First-principles data

Task: estimate the GGA-PBEsol result for HfSnO$_{4}$ [No. 65] (+1.6% (010) biaxial strain, out-of-plane dimension fixed).
Answer: calculated energy band gap 1.98 eV

Q: What does MACE-MPA-0 (machine-learned potential) give for Sr$_{2}$TiRuO$_{6}$ [No. 124]?
A: The average volume per atom is 12.4 Å³/atom.

Q: What does PBE+D3(BJ) give for Sb2SSeI2 [Pmn21] (-3% biaxial strain in the (001) plane)?
A: The average volume per atom is 29.0 Å³/atom.

Q: What does r²SCAN give for a sheet of InGaS2 (-1% biaxial strain in its plane)?
A: The lowest Γ-point phonon frequency excluding acoustic modes (imaginary reported as negative) is 57.69 1/cm.